## bixbyite In2O3, P(O)
HSE06 results
remark: an unsure finite-size correction; the host's gap may be too narrow; not checked against measurements
(5+/3+) level relative to the valence band maximum: 2.04 eV
(5+/3+) level's depth below the conduction band minimum: 0.56 eV

## TiN(111)/o-Hf0.5Zr0.5O2/TiN(111) capacitor with 5.6 excess O atoms/nm², O atom (bonded to 3 Ti at 2.10 to 2.40 Å and 2 Zr at 2.17 to 2.32 Å; 2.9 Å from the defect's centre; 1.5 Å outside the electrode's outer plane that the polarization points away from) at F on O's site (1.3 Å outside the electrode's outer plane that the polarization points away from) in a stack
r²SCAN ΔSCF results
remark: atoms' shifts narrowly missed their lab check; one small model of the interface; the oxide has a head-to-head domain wall; the oxide's binding energies are probably too high
O 1s BE (vs. E_F, calibrated to one measured line): 531.45 eV

## bare W(110), O atom (in CO; bonded to C) of reacted tricarbonyl(2,3-dimethylbutadiene)ruthenium (split into C8H10O2Ru (on W) and CO (on W)), coverage 0.88 per nm²
r²SCAN ΔSCF on r²SCAN+rVV10 geometries results
remark: not checked against measurements; other products may be lower
ΔE_B(O 1s) with Φ of the adsorbate-free surface added, referenced to the O site bonded to C in gaseous Ru(2,3-dimethylbutadiene)(CO)3: -3.20 eV
initial-state part of the O 1s shift (relative to O bonded to C in gaseous Ru(dmbd)(CO)3, after adding the adsorbate-free surface's work function): -0.10 eV
final-state (screening) part of the O 1s shift (relative to O bonded to C in gaseous Ru(dmbd)(CO)3, after adding the adsorbate-free surface's work function): -3.10 eV

## perovskite SrTiO3 with 3 Ba for Sr in 4 formula units, lowest arrangement found, (001) film clamped to the lattice of LaNiO3, space group P4mm, pseudocubic axes a ≤ b, single domain at 0 K and fixed strain
PBEsol results
remark: the same calculation in r2SCAN+rVV10 missed its lab check; for one orientation of the dopants; the cell is polar, so this may be a frozen ferroelectric's response; omits the quantum motion that keeps real SrTiO3 non-polar
mean static relative permittivity: 37.0
static relative permittivity along the film normal: 18.4
static relative permittivity along the a axis: 46.2
static relative permittivity along the b axis: 46.2
static permittivity parallel to the c axis: 18.4

## gas-phase dissociation CMe4 → CH2tBu + H, parent molecule: neopentane
CCSD(T)//ωB97X-D3(BJ) results
remark: not checked against measurements
ΔE_diss(0 K): 4.35 eV

## Ta (space group Im-3m), Si on Ta's site
PBEsol on r²SCAN geometries results
remark: not checked against measurements
dissolution energy of Si, referenced to bulk Si: -0.54 eV

## Si–Si bond cleavage in the silicon cluster model SiH(SiH3)2-SiH3 by HF2⁻ in the presence of NH4⁺ in aqueous solution, explicit solvation by 3 extra waters, 1 molar etchant in preassociated form, associative channel
r²SCAN-D4/SMD//B3LYP-D4 results
remark: this method missed its lab check
Gibbs free energy of the reactant complex relative to the separated reactants at 25 °C: 27.8 kJ/mol
ΔG_TS1 relative to the sum of the isolated reactants (Si–F bond making, T = 25 °C): 86.8 kJ/mol
relative Gibbs energy of the intermediate adduct (25 °C, separated reactants taken as zero): 71.7 kJ/mol
relative Gibbs energy of TS2 at 25 °C (Si-Si bond cleavage and 2 H transfers, separated reactants = 0): 120.6 kJ/mol
Gibbs energy ΔG of the post-reactive complex relative to the reactants at infinite separation (25 °C): -26.2 kJ/mol

## encounter complex for gas-phase conversion of Ti(CH3)Cl3 and BH3 into TiHCl3 and BH2CH3 by ligand exchange, multiplicity = 1
ωB97X-D3(BJ) results
Mayer bond order of the additional Cl–B bond between the two reactants: 0.85
Hirshfeld fragment charge (first reactant): 0.10 e

## Si(100)(2×1)-H, one H atop each dimer atom, etch step Br2(g) → Br (on its neighbour Si) + Br (on the site's own Si), with the surface's Si-Si parted (the first reaction of Br2 near the Si-Si back bond of (*Si)2(*SiH)SiH), surface area of 1.18 nm² per cell
transition-state theory on r²SCAN+rVV10 results
remark: this method missed its lab check on barriers; another bond may react more easily
log10(rate/s⁻¹) per free site, from the gas at 1 Torr and 25 °C: 0.7
log10(rate/s⁻¹) per free site, from the gas at 1 Torr and 250 °C: 1.4
log10(rate/s⁻¹) per free site, from the gas at 1 Torr and 600 °C: 1.9
base-10 logarithm of the forward rate constant in s⁻¹ at 25 °C, with the adsorbed state as the initial state: 5.3
base-10 logarithm of the forward rate constant in s⁻¹ at 250 °C, with the adsorbed state as the initial state: 8.4
base-10 logarithm of the forward rate constant in s⁻¹ at 600 °C, with the adsorbed state as the initial state: 10.0

## amorphous gallium-zinc oxide (1:5 Ga:Zn), O atom (bonded to 1 Ga and 3 Zn; 3.87 Å from the defect) at interstitial H (charge -1; as a hydroxyl; nearest metals Zn at 2.4 Å, Zn at 2.4 Å, Zn at 2.4 Å, Ga at 2.9 Å and Zn at 2.9 Å)
HSE06 on r²SCAN geometries results
remark: such values missed their lab check; a learned potential made the glass; metals trap two of the electrons, and in HSE06 such forms are almost never as stable as charge +1
¹⁷O quadrupolar coupling constant C_Q: 2.09 MHz

## In2IrLa (space group Cmcm), crystal structure from r2SCAN, cell edges a, c, b in order of increasing length
r²SCAN + spin-orbit coupling results
average Fermi velocity: 5.12 ×10⁵ m/s

## otherwise pristine Si(001)-2×1 surface except for one C atom located just underneath the site, reaction SiH2Cl* → SiH2* + Cl* (decomposition of an adsorbed fragment; the group's Cl moves to a surface Si atom that is two bonds from its site, and its Si atom bonds to a surface Si atom that is two bonds from its site) at the two atoms of one dimer (Si-SiH2Cl and Si-Cl), A = 2.36 nm² per surface cell
r²SCAN+rVV10 results
remark: this method missed its lab check on barriers; a state with two lone dangling bonds may have a lower, spin-polarized form; other bonds change too
reaction barrier: 0.90 eV
reverse barrier: 0.91 eV